Calculated properties

formula  space group  system  theory  remark  result
barium titanium germanate (Ba$_2$TiGe$_2$O$_8$)  P4bm  -  r²SCAN  without LO-TO splitting  highest phonon wavenumber at q = 0 (without LO–TO splitting) 900 cm⁻¹
MnCu$_2$SiS$_4$  I$\bar{4}$2m  for T = 600 K  r²SCAN  -  median free path of the heat carriers 56 nm; thermal-conductivity-weighted median phonon group velocity 2.7 km/s; κ-weighted median phonon relaxation time 16 ps
Ba2ZnSb2  Cmc21  -  r2SCAN+rVV10  -  mean force-constant self-term for Ba 65 N/m; mean force-constant self-term for Zn 45 N/m; mean force-constant self-term for Sb 79 N/m
Sr$_2$BN$_2$Br  R$\bar{3}$m  -  r²SCAN  -  square root of the per-axis mean-square displacement (MSD) of Sr at 298 K 0.107 Å; square root of the per-axis mean-square displacement (MSD) of B at 298 K 0.103 Å; square root of the per-axis mean-square displacement (MSD) of N at 298 K 0.114 Å; square root of the per-axis mean-square displacement (MSD) of Br at 298 K 0.123 Å
Nb$_3$Y$_{11}$O$_{24}$  P1  -  r²SCAN  without LO-TO splitting  highest phonon wavenumber at q = 0 (without LO–TO splitting) 783 cm⁻¹
In7Te10  R32  -  r2SCAN+rVV10 and r2SCAN  -  maximum e$_{33}$ over all directions 0.07 C/m²; maximum longitudinal piezoelectric coefficient d$_{33}$* 3.0 pC/N; maximum shear piezoelectric coefficient d 6.2 pC/N; unsigned hydrostatic piezo coefficient d$_h$ 0.0 pC/N; highest longitudinal piezoelectric coefficient g 30.2 mV m/N; largest electromechanical coupling k_t² 0.1 %
Mn$_2$SrAs$_2$  I4/mmm  for T = 600 K  r²SCAN  -  lattice thermal conductivity (κ$_l$) along [100] 1.8 W/m-K; b-axis lattice thermal conductivity 1.8 W/m-K; κ$_{ph}$ ∥ c 0.85 W/m-K
Zn$_4$Se$_3$S  P$\bar{4}$3m  -  r²SCAN  -  maximum e$_{33}$ over all directions 0.03 C/m²; maximum longitudinal piezoelectric coefficient d$_{33}$* 0.4 pC/N; maximum shear piezoelectric coefficient d 0.6 pC/N; unsigned hydrostatic piezo coefficient d$_h$ 0.0 pC/N; highest longitudinal piezoelectric coefficient g 4.5 mV m/N; largest electromechanical coupling k_t² 0.0 %